Sr6IrRh in Amm2, neutral Sr vacancy (site 4 of 4), 24-atom cell, from the pure elements by HSE06 (remark: doubtful: it includes the strain energy of another functional's geometry) → defect formation enthalpy ΔH_f 1.2 eV
2H-silver by r2SCAN → electronic DOS in a window of about ±0.4 eV centered on the Fermi energy 0.281 states/eV per atom
Mo-Pt compound MoPt2 in Immm, (100) slab, 6.9 Å thick by MEAM (force field) → γ_surf 2.5 J/m²
ruthenium cobalt nickel silicide (RuCoNi6Si8) in Pm, germanium on the silicon site (site 7 of 8), 1 of 16 replaced by HSE06 → electronic DOS in a window of about ±0.4 eV centered on the Fermi energy 0.178 states/eV per atom
gold indium antimonide (Au4In3Sb3) in P3m1, (11-20) slab, 4.6 Å thick by PBEsol → WF 4.4 eV
magnesium manganese nitride (Mg3MnN3) in P3, neutral manganese vacancy, calculated in a cell of 42 atoms by PBEsol (remark: doubtful) → average displacement of first-nearest-neighbor atoms away from the defect site 0.231 Å, maximum host-atom displacement Δr_max 0.945 Å
radium chromium sulfide (RaCrS2) in P4/nmm, (001) slab, 9.1 Å thick by HSE06 → net magnetic moment μ 1.0 μB per atom
scandium niobium cobalt antimonide (ScNbCo2Sb2) in Pmn21 by PBEsol (remark: doubtful) → directionally averaged hole effective mass (harmonic mean) 1.151 mₑ
Nb6CuAsP in P-6 by MS-PBEl (remark: doubtful: the cell and its end members may not have kept one structure) → energy relative to the composition-weighted average of Nb6CuP2 and Nb6CuAs2 in their P-62m forms -23.70 meV per atom
In7GaP3As5 in P1 by HSE06 → calculated width of the largest electronic gap close to E_F 0.780 eV, calculated E_LUMO − E_HOMO 0.780 eV
GaAl2AsSb2 (010) in Cm, 8.5 Å thick by HSEsol → calculated bandgap energy 1.4 eV
monoclinic wolframite scandium niobate (110), 11.0 Å thick by r2SCAN → γ_surf 1.5 J/m²